Simulation summary

Task: estimate the r2SCAN meta-GGA result for Ho3Cu4Sn4 [Immm].
Answer: ρ 9.13 g/cm3, signed distance to the hull of all other phases (positive above) 10 meV per atom and electronic density of states at the Fermi level N(EF) 0.19 per eV per atom

Task: estimate the DFT (PBEsol) result for the (150) surface plane of YGe3 [Cmcm].
Answer: work function Φ 3.84 eV

Q: What does r²SCAN+rVV10 give for fluorite ZrO2?
A: The ΔHf is -3.77 eV per atom.
When ZrO2 (phase not stated) is measured, the formation enthalpy is -258.2 kcal/mol (298 K).

Q: What does r²SCAN+rVV10 give for the (110) surface of HfSb2 [P4/nmm]?
A: The work function Φ is 4.58 eV.

Task: estimate the HSE06 hybrid DFT result for GdH2Cl [R-3m].
Answer: computed Eg 2.54 eV

Q: What does r2SCAN meta-GGA give for CuMg2GaSe4 [I-4]?
A: The ΔHf is -1.00 eV per atom.

Task: estimate the r2SCAN meta-GGA result for ScNiGa3 [Pnma].
Answer: spectral bandwidth of optical hyperbolicity 0.00 eV, CIELAB chroma 5, CIELAB lightness 76.1, color coordinate a* 4, b* -4 and lowest plasma energy Ep over electric-field directions 2.40 eV

Q: What does r²SCAN+U give for α-NiMoO4 [C2/m]?
A: The frequency of the lowest-lying optical mode is 95 cm⁻¹.

Task: estimate the HSE06 hybrid DFT result for pyrochlore Tm2Sn2O7 (remark: 4f levels left out).
Answer: computed Eg 4.50 eV

Task: estimate the a fit to the RPA's screening (on r²SCAN's bands) result for Ge2TeS2 [Cc].
Answer: inverse screening length μ 1.09 Å⁻¹

Q: What does HSE06 hybrid DFT give for SrTeO4 [Pbcn] (temperature: 300)?
A: The lattice thermal conductivity (LTC) along the highest-LTC direction, HSE06-BTE, 300 K is 4.61 W/mK, the directionally averaged lattice thermal conductivity κL of the isotopically pure crystal at room temperature from the HSE06 phonon BTE is 3.45 W/mK, the τ_4ph⁻¹/τ_tot⁻¹ for heat-carrying phonons at room temperature (HSE06, Boltzmann equation) is 5.0 %, the mean free path above which phonons carry half of the heat at room temperature (Boltzmann transport, HSE06) is 31.8 nm, the aa component of the lattice thermal conductivity tensor at room temperature (phonon Boltzmann equation, DFT-HSE06) is 3.39 W/mK and the b-axis lattice thermal conductivity at room temperature (HSE06, phonon BTE) is 2.24 W/mK.

Task: estimate the AMSET without the carriers' screening of phonons (r²SCAN's bands fitted to HSE06's, with spin-orbit coupling) result for zinc-blende AlAs.
Answer: polar optical phonon (POP) fraction of intrinsic hole scattering at 600 K 87 %, p-type power factor anisotropy at 600 K (AMSET, best-axis peak over worst-axis value at the same doping) 1.0, maximum p-type power factor along the best axis at 600 K from AMSET 29.7 μW/(cm K²), hole conductivity σp from AMSET (10¹⁹ holes/cm³, 600 K) 56 S/cm and μh (p = 10¹⁹ cm⁻³, 600 K, AMSET) 35 cm²/(V s)